Calculated properties

Q: What does r2SCAN+rVV10 give for the ligand transfer F* + Si(CH3)4 → CH3* + SiF(CH3)3, which hands CH3 to a top Si atom (originally bonded to 3 O and 1 F) on amorphous SiO2 (4.1 F nm⁻²) (in-plane supercell area: 1.45 nm2) (remark: one patch of a glass that a learned potential made)?
A: The Bader charge on the reacting F atom in the transition state is -0.89 e and the Bader charge on the reacting C atom in the transition state is -0.86 e.

Task: estimate the r2SCAN+rVV10 result for the etch step HF(g) → F (on 1 W) + H (on 2 W) (HF breaking its H-F bond) on adsorbate-free W(110) (in-plane supercell area: 1.13 nm2).
Answer: Bader charge on the reacting F atom in the transition state -0.71 e and Bader charge on the reacting H atom in the transition state 0.29 e

Task: estimate the r2SCAN+rVV10 result for the ligand transfer F* + NbCl5 → Cl* + NbFCl4, which hands Cl to a top Al atom (originally bonded to 3 O and 3 F) on fluorinated alpha-Al2O3(0001), 15.3 F/nm² (in-plane supercell area: 1.37 nm2) (remark: the saddle covers only part of the step).
Answer: Bader charge on the reacting F atom in the transition state -0.89 e, Bader charge on the reacting Nb atom in the transition state 2.42 e and Bader charge on the reacting Cl atom in the transition state -0.73 e

Q: What does r2SCAN+rVV10 give for the ligand transfer F* + Al(CH3)3 → CH3* + AlF(CH3)2, which hands CH3 to a top Ga atom (originally bonded to 3 F and 2 O) on fluorinated β-Ga2O3 (010) surface with an F coverage of 11.6 nm⁻² (in-plane supercell area: 1.37 nm2) (remark: the saddle may be that of another motion; the surface is metastable, as it has a lower form)?
A: The Bader charge on the reacting F atom in the transition state is -0.78 e, the Bader charge on the reacting Al atom in the transition state is 2.40 e and the Bader charge on the reacting C atom in the transition state is -0.36 e.

Q: What does r2SCAN+rVV10 give for the ligand transfer F* + HCOOH → HCOO* + HF, which hands HCOO to a top Hf atom (originally bonded to 5 F and 1 O) on amorphous HfO2 (6.7 F nm⁻²) (in-plane supercell area: 1.19 nm2) (remark: one patch of a glass that a learned potential made; the surface is metastable, as it has a lower form)?
A: The Bader charge on the reacting F atom in the transition state is -0.77 e and the Bader charge on the reacting H atom in the transition state is 0.70 e.

Q: What does r2SCAN+rVV10 give for the etch step *Cu + *F → CuF(g) (the Cu is an adatom, and takes F from the terrace) on Cu(100) bearing 1.0 terrace F per nm² (in-plane supercell area: 1.01 nm2)?
A: The Bader charge on the reacting F atom in the transition state is -0.74 e.

Task: estimate the r2SCAN+rVV10 result for the ligand transfer F* + Si(CH3)4 → CH3* + SiF(CH3)3, which hands CH3 to a top Ca atom (originally bonded to 7 F) on (111) surface of CaF2 (in-plane supercell area: 1.52 nm2).
Answer: Bader charge on the reacting F atom in the transition state -0.90 e, Bader charge on the reacting Si atom in the transition state 2.98 e and Bader charge on the reacting C atom in the transition state -0.52 e

Task: estimate the r2SCAN+rVV10 result for the ligand transfer F* + TiCl4 → Cl* + TiFCl3, which hands Cl to a top Ti atom (originally bonded to 4 O and 2 F) on fluorinated anatase TiO2(101), with 10.3 F per nm² (1.16 nm² cell).
Answer: Bader charge on the reacting F atom in the transition state -0.69 e and Bader charge on the reacting Cl atom in the transition state -0.52 e

Task: estimate the r2SCAN+rVV10 result for the ligand transfer F* + Hacac → acac* + HF, which hands acac to a top In atom (originally bonded to 6 F) on (01-12) surface of InF3 (in-plane supercell area: 1.17 nm2).
Answer: Bader charge on the reacting F atom in the transition state -0.75 e and Bader charge on the reacting H atom in the transition state 0.76 e

Q: What does r2SCAN+rVV10 give for the ligand transfer F* + Hacac → acac* + HF, which hands acac to a top Sc atom (originally bonded to 5 F) on ScF3(100) at its fivefold site (in-plane supercell area: 1.62 nm2)?
A: The Bader charge on the reacting F atom in the transition state is -0.75 e and the Bader charge on the reacting H atom in the transition state is 0.69 e.

Task: estimate the r2SCAN+rVV10 result for the ligand transfer F* + AlCl(CH3)2 → CH3* + AlFCl(CH3), which hands CH3 to a top Zn atom (originally bonded to 4 F and 1 O) on fluorinated wurtzite ZnO(10-10), with 11.9 F per nm² (1.34 nm² cell) (remark: the surface is metastable, as it has a lower form).
Answer: Bader charge on the reacting F atom in the transition state -0.87 e, Bader charge on the reacting Al atom in the transition state 2.45 e and Bader charge on the reacting C atom in the transition state -0.35 e

Task: estimate the r2SCAN+rVV10 result for the etch step *RuOF2 + *F → RuOF3(g) (the Ru is an adatom, and takes F from the terrace) on Ru(0001) bearing 8.9 terrace F per nm² (in-plane supercell area: 1.01 nm2).
Answer: Bader charge on the reacting F atom in the transition state -0.63 e